First-principles data

r2SCAN ΔSCF run on disilicon dinitride oxide (space group Cmc2_1, orthorhombic), vacancy-fluorine pair (V_O–F_O), charge +1, atom: F with 2 Si at 1.78 to 1.79 Å, part of the defect (remark: such values missed their lab check, which had only other elements) finished: F 1s XPS chemical shift vs. F on the O site (q = +1) = -0.03 eV, F 1s initial-state CLS vs. F_O (q = +1) = -0.03 eV, final-state relaxation contribution to the F 1s BE shift (reference: F on the O sublattice at charge +1) = 0.00 eV
RPBE ΔSCF on r2SCAN+rVV10 geometries run on bare NiSi(010), in the setting Pnma, whose b is the shortest axis, F atom (in F3S; bonded to S; one of 3 alike) of reacted SF6 (split into F3S (on Ni) and 3 × F (on Si)), coverage 0.89 per nm² (remark: not checked against measurements; the thin slab distorts; the surface is metastable, as it has a lower form; other products may be lower) finished: chemical shift of the fluorine 1s binding energy relative to fluorine bonded to sulfur in SF6 vapour, corrected by adding the work function of the adsorbate-free surface = -3.70 eV
r2SCAN ΔSCF on r2SCAN+rVV10 geometries run on CH3-terminated amorphous SiO2 (4.1 Si-CH3 nm⁻²), F atom (in BF2; bonded to B; one of 2 alike) of reacted BF3 (split into CH3BF2 (with CH3 from the slab, with no bond to the surface) and F (on Si)), surface coverage 0.69 nm⁻² (remark: not checked against measurements; one small patch, and a learned potential made the glass; other products may be lower) finished: F 1s core-level shift with respect to B-bound F in gaseous BF3 = -2.91 eV, initial-state contribution to the F 1s core-level shift relative to F bonded to B in gas-phase BF3 = -1.37 eV, F 1s final-state shift (screening part only) vs. B-bonded F in BF3(g) = -1.54 eV
r2SCAN ΔSCF on r2SCAN+rVV10 geometries run on clean C54 TiSi2(001) surface, F atom (bonded to C; F-C 1.34 Å; one of 2 alike) of intact adsorbed hexafluoroacetylacetone (enol), surface coverage 0.64 nm⁻² (remark: not checked against measurements; the thin slab distorts; the surface is metastable, as it has a lower form) finished: core-level F 1s binding-energy shift (relative to F bonded to C in gaseous Hhfac, 1.34 Å from its heavy neighbour, after adding the adsorbate-free surface's work function) = -1.94 eV, initial-state part of the F 1s shift (relative to F bonded to C in gaseous Hhfac, 1.34 Å from its heavy neighbour, after adding the adsorbate-free surface's work function) = 0.01 eV, final-state (screening) part of the F 1s shift (relative to F bonded to C in gaseous Hhfac, 1.34 Å from its heavy neighbour, after adding the adsorbate-free surface's work function) = -1.95 eV
PBEsol ΔSCF on r2SCAN+rVV10 geometries run on bare α-Al2O3(0001), F atom (in C5HF6O2; bonded to C; one of 6 alike) of reacted hexafluoroacetylacetone (enol) (split into C5HF6O2 (on Al) and H (on O)), coverage 0.73 per nm² (remark: not checked against measurements; other products may be lower) finished: F 1s binding energy shift relative to F bonded to C in gas-phase hexafluoroacetylacetone (1.34 Å from its heavy neighbor) = -0.66 eV
RPBE ΔSCF on r2SCAN+rVV10 geometries run on Ru(0001), with a quarter layer of O in hcp hollows (2×2), F atom (bonded to Ru of the surface; one of 2 alike) of reacted F2 (split into 2 × F (on Ru)), coverage 0.99 per nm² (remark: not checked against measurements; other products may be lower) finished: F 1s XPS BE shift (ref. F bonded to F in F2 gas, adsorbate-free surface WF added) = -9.57 eV
HSE06 ΔSCF on r2SCAN+rVV10 geometries run on bare, unpassivated amorphous InGaZnO4, F atom (bonded to Zn and In of the surface) of reacted NF3 (split into NO (with O from the slab, on O), F (on In and Zn) and 2 × F (on Ga)), surface coverage 0.86 nm⁻² (remark: not checked against measurements; one small patch, and a learned potential made the glass; other products may be lower) finished: F 1s core-level shift with respect to N-bound F in gaseous NF3 = -3.97 eV
HSE06 ΔSCF on r2SCAN+rVV10 geometries run on (0001) face of beta-Si3N4 bearing 6.0 NH2 and 6.0 NH species per square nanometre, F atom (bonded to W; one of 6 alike) of intact adsorbed WF6, surface coverage 0.67 nm⁻² (remark: not checked against measurements; less sure, as electrons probably drifted into a level that the hole pulls down) finished: F 1s core-level shift with respect to W-bound F in gaseous WF6 = -3.80 eV
r2SCAN ΔSCF on r2SCAN+rVV10 geometries run on clean (110) surface of molybdenum, F atom (bonded to 3 Mo of the surface; one of 3 alike) of reacted NF3 (split into N (on Mo) and 3 × F (on Mo)), surface coverage 0.89 nm⁻² (remark: not checked against measurements; other products may be lower) finished: chemical shift of the fluorine 1s binding energy relative to fluorine bonded to nitrogen in NF3 vapour, corrected by adding the work function of the adsorbate-free surface = -5.43 eV, initial-state contribution to the fluorine 1s chemical shift from fluorine bonded to nitrogen in NF3 vapour, corrected by adding the adsorbate-free substrate's work function = -1.55 eV, final-state contribution to the F 1s core-level shift relative to F bonded to N in gas-phase NF3, with the work function of the adsorbate-free surface added = -3.88 eV
PBEsol ΔSCF on r2SCAN+rVV10 geometries run on clean (111) surface of copper, F atom (bonded to C; one of 3 alike) of intact adsorbed CF3, surface coverage 1.14 nm⁻² (remark: not checked against measurements) finished: chemical shift of the fluorine 1s binding energy relative to fluorine bonded to hydrogen in HF vapour, corrected by adding the work function of the adsorbate-free surface = -3.50 eV
HSE06 ΔSCF on r2SCAN geometries run on anatase titania, magnesium-fluorine pair (Mg_Ti–F_O), charge -1, atom: F with 2 Ti at 2.07 Å, 1 Mg at 2.09 Å and 2 O at 2.52 to 2.53 Å, part of the defect (remark: such values missed their lab check, which had only other elements) finished: F 1s XPS chemical shift vs. F on the O site (q = +1) = -0.35 eV
r2SCAN ΔSCF on r2SCAN+rVV10 geometries run on Si(111) surface with each outermost Si atom capped by one H atom, F atom (in ClF, which has no bond to the surface; bonded to Cl) of reacted ClF3 (split into ClF (with no bond to the surface) and 2 × F (on Si)), surface coverage 0.87 nm⁻² (remark: not checked against measurements; other products may be lower; less sure, as electrons probably drifted into a level that the hole pulls down; a charge-transfer final state, so the main line may lie higher) finished: F 1s CLS w.r.t. site-averaged Cl-bound F in ClF3(g) = -3.63 eV, final-state (screening) part of the F 1s shift (relative to F bonded to Cl in gaseous ClF3, the mean over its unlike such atoms) = -3.28 eV
PBEsol ΔSCF on r2SCAN+rVV10 geometries run on bare NiAl (110) substrate, F atom (in F5W; bonded to W; one of 2 alike) of reacted WF6 (split into F5W (on Al and Ni) and F (on Al)), surface coverage 1.08 nm⁻² (remark: not checked against measurements; other products may be lower) finished: chemical shift of the fluorine 1s binding energy relative to fluorine bonded to tungsten in WF6 vapour, corrected by adding the work function of the adsorbate-free surface = -3.94 eV
PBEsol ΔSCF on r2SCAN geometries run on diamond-cubic germanium, fluorine-silicon pair (F_i–Si_Ge), at the measured lattice, charge -1, atom: F with 1 Si at 1.79 Å, part of the defect (remark: such values missed their lab check, which had only other elements; one k-point can split like atoms by about 0.3 eV) finished: F 1s binding energy minus that of interstitial fluorine in charge state -1 = 1.71 eV
HSE06 ΔSCF on r2SCAN+rVV10 geometries run on hydroxyl-covered monoclinic HfO2(-111) with OH densities of 2.3 nm⁻² (terminal) and 2.3 nm⁻² (bridging), F atom (bonded to W, and to Hf of the surface; one of 3 alike) of intact adsorbed WF6, surface coverage 0.76 nm⁻² (remark: not checked against measurements) finished: F 1s core-level shift with respect to W-bound F in gaseous WF6 = -3.39 eV
PBEsol ΔSCF on r2SCAN+rVV10 geometries run on hydroxylated monoclinic ZrO2 (-111) facet with 4.5 μ-OH groups per nm², F atom (in C2F3O2; bonded to C; one of 2 alike) of reacted CF3COOH (split into C2F3O2 (on Zr) and H (on O)), surface coverage 0.75 nm⁻² (remark: not checked against measurements; other products may be lower) finished: F 1s core-level shift with respect to C-bound F in gaseous CF3COOH = -1.09 eV